GFN1-xTB (tight binding) run on SnNbMo2S8 (space group P-6m2) finished: electronic density of states near the Fermi level (within about 0.4 eV) = 0.266 states/eV per atom
PBEsol+SOC run on Fe1 Ir3 (space group Pm-3m), under uniaxial strain of +1.6% in the [001] direction, other dimensions fixed finished: electronic density of states near the Fermi level (within about 0.4 eV) = 1.103 states/eV per atom, maximum spin magnetic moment on a single atom = 2.328 μB, magnitude of the largest atomic orbital magnetic moment = 0.111 μB